According to PBE0-D3(BJ)//ωB97X-D3(BJ), the electron-attachment-induced cleavage of vapor-phase TeO2F2 into neutral TeO2F and the atomic fluorine anion (remark: not checked against measurements) has a thermochemical threshold at 0 K of 0.02 eV. At the r2SCAN-D4//ωB97X-D3(BJ) level, the electron-attachment-induced cleavage of vapor-phase HfH2F into neutral HfH2 and the atomic fluorine anion (remark: not checked against measurements; a structure keeps a stray imaginary mode) shows a thermochemical threshold at 0 K of 3.90 eV. At the PBE0-D3(BJ)//ωB97X-D3(BJ) level, the gas-phase dissociative ionization e⁻ + Ag(CO) → Ag⁺ + CO + 2 e⁻ (remark: not checked against measurements) shows a thermochemical threshold at 0 K of 7.74 eV. At the ωB97M-V//ωB97X-D3(BJ) level, the gas-phase dissociative electron attachment e⁻ + AlBr3(thf) → AlBr2(thf) + Br⁻ (thf: tetrahydrofuran) (remark: not checked against measurements) shows a thermochemical threshold at 0 K of 1.39 eV.